| compound | system | method | remark | result |
|---|---|---|---|---|
| an isolated pair of neutral F and Kr atoms | lowest electronic state found, relative to the separate atoms | scalar-relativistic Hartree-Fock | not checked against measurements | interaction energy (1.6 Å apart) 4.998 eV; interaction energy (1.8 Å apart) 2.739 eV; interaction energy (2 Å apart) 1.492 eV; interaction energy (2.2 Å apart) 0.776 eV; interaction energy (2.4 Å apart) 0.390 eV |
| tetragonal (P42/nmc) Hf0.5Zr0.5O2 with Y on 12.5% of the cation sites, Ti on 6.25% of the cation sites and compensating vacancies on 3.12% of the O sites | stress-free, one quasi-random Hf13Zr13Y4Ti2O62 cell | r2SCAN+rVV10 | the tetragonal cell is distorted, and is tetragonal only on average | effective coordination number of Y 7.4; mean bond length of Y 2.307 Å; effective coordination number of Hf 6.8; mean bond length of Hf 2.141 Å; effective coordination number of Zr 6.5; mean bond length of Zr 2.144 Å |